Simulation summary

r²SCAN predicts that Si substituting for In at an undissociated screw dislocation in InP (F4̄3m, cubic) (Burgers vector 1/2⟨110⟩, line along ⟨110⟩, core structure: glide set, reconstructed with a double period, one defect per 16.7 Å of line) (remark: this method missed its lab check in Si) has a dislocation binding energy for a Fermi level 0.25 eV above the valence band maximum, positive if attractive of 0.21 eV and a dislocation binding energy for a Fermi level 0.93 eV above the valence band maximum, positive if attractive of 0.24 eV.

HSE06 on r2SCAN geometries predicts that Pt on an interstitial site at the Shockley partial with a 90° angle between Burgers vector and dislocation line in Si (Fd3̄m, cubic) (Burgers vector 1/6⟨112⟩, line along ⟨110⟩, glide plane (111), core structure: glide set, with the single-period reconstruction, one defect per 15.4 Å of line) (remark: the same calculation in r2SCAN missed its lab check; the clean core has a lower form, which was corrected for) has a defect–dislocation interaction energy at defect charge q = 0, with attraction counted as positive of 1.17 eV.

r²SCAN predicts that Cr on Si's site at the C core of the basal 30° Shockley partial in SiC (P63mc) (4H polytype, Burgers vector 1/3⟨1-100⟩, line along ⟨11-20⟩, glide plane (0001), core structure: glide set, with its core atoms paired along the line, one defect per 12.3 Å of line) (remark: this method missed its lab check in Si) has a binding energy to the dislocation (positive = attractive) for a mid-gap Fermi level, charge state -1 at the core and 0 in the bulk of 0.40 eV, a defect–dislocation interaction energy at defect charge q = 0, with attraction counted as positive of 0.49 eV and a defect–dislocation interaction energy at defect charge q = -1, with attraction counted as positive of 1.29 eV.

dielectric-dependent r2SCAN hybrid on r2SCAN geometries predicts that P_As substitutional defect at a 90° Shockley partial with Ga core in GaAs (F4̄3m, cubic) (Burgers vector 1/6⟨112⟩, line along ⟨110⟩, glide plane (111), core structure: glide set, with the double-period reconstruction, one defect per 16.0 Å of line) (remark: the same calculation in r2SCAN missed its lab check in Si) has a defect–dislocation interaction energy at defect charge q = 0, with attraction counted as positive of 0.10 eV.